Simulation summary

According to HSE06, C$_{26}$H$_{34}$Cl$_2$N$_6$O$_4$ in P$\bar{1}$ has a computed band gap of 4.00 eV.
At the r²SCAN+rVV10 level, Cu$_2$SrRb$_3$Cl$_9$ in P$\bar{3}$m1 shows a computed band gap of 0.30 eV.
At the HSE06 level, MnSb$_2$F$_{12}$ in P$\bar{1}$ shows a computed band gap of 4.64 eV.
At the r²SCAN+U level, Ac2TiVO6 in P21/c shows a computed band gap of 0.95 eV.
According to HSE06, RhFeO$_4$ in P2$_1$/c has a computed band gap of 0.00 eV.
According to r2SCAN, CuTiHf in I4mm has a computed band gap of 0.00 eV.
At the r²SCAN+rVV10 level, C$_{16}$H$_{13}$NO$_3$S in P$\bar{1}$ shows a computed band gap of 3.25 eV.
According to r²SCAN+rVV10, C3H5CdNO2S in P212121 has a computed band gap of 3.73 eV.
At the HSE06 level, MgNaK$_2$Br$_5$ in Cmc2$_1$ shows a computed band gap of 5.10 eV.
At the r2SCAN level, Au$_5$Ca$_6$P in Cmmm shows a computed band gap of 0.00 eV.
According to HSE06, Mo$_4$LuNa$_5$O$_{16}$ in I4$_1$/a has a computed band gap of 5.29 eV.
According to HSE06, Fr2NiCl5 in P4/mmm has a computed band gap of 1.72 eV.